First-principles data

We ran r2SCAN-D4//ωB97X-D3(BJ) on gaseous FeI2(CO)3 (name: tricarbonyldiiodoiron) (remark: not checked against measurements; a ground state's spin is unsure; lacks the spin-orbit correction) and found that its adiabatic IE with rearrangement upon ionization is 8.69 eV.
We ran HISS + transition-state theory with a kT/h prefactor on oxygen vacancy (V_O) close to the interface between amorphous Al2O3 and amorphous InGa3Zn2O8 (1.1 Å into the amorphous InGa3Zn2O8 from interface 1, total charge 0, reaction: the O vacancy + H2 → 2 H on its cations) (remark: one path at one site in one model; not checked against measurements) and found that its log10 kf (kf in s⁻¹, ZPE-corrected) at 125 °C is 4.4, its log10 kf (kf in s⁻¹, ZPE-corrected) at 400 °C is 8.1, its log10 of the reverse-reaction rate per second with zero-point vibrational energy correction, 125 °C is -11.3 and its log10 of the reverse-reaction rate per second with zero-point vibrational energy correction, 400 °C is -1.2.
We ran DFT-r2SCAN on an In atom (neighbours O at 2.08, 2.14, 2.15, 2.17 and 2.24 Å; nearest metal In at 3.16 Å; 2.18 Å from the defect) at an O vacancy (charge +1; the missing O was bonded to 4 In; nearest metals In at 1.9 Å, In at 2.2 Å, In at 2.7 Å, In at 2.7 Å and Zn at 3.1 Å) in amorphous indium zinc oxide with an atomic In:Zn ratio of 1:1 (remark: not checked against measurements; a learned potential made the glass; it may ionize in a larger cell; this method's Ga and In couplings were 30 to 70% too small in two measured radicals; the isotropic part lacks core polarization; this form is never the stable one in HSE06) and found that its ¹¹⁵In hyperfine tensor average (Axx + Ayy + Azz)/3 is 427 MHz, its principal value of A(¹¹⁵In) with the smallest magnitude is 412 MHz, its middle eigenvalue of the In-115 hyperfine matrix (ordered by magnitude) is 414 MHz and its ¹¹⁵In hyperfine coupling tensor principal component (largest in magnitude) is 456 MHz.
When tetragonal P42/nmc ZrO2 with Si substituting 18.8% of the cations (zero external stress, random alloy modelled by one Zr26Si6O64 SQS) is calculated with DFT-HSE06 (remark: not checked against measurements; the tetragonal cell is distorted, and is tetragonal only on average), the calculated bandgap energy (counting any defect levels) is 5.3 eV.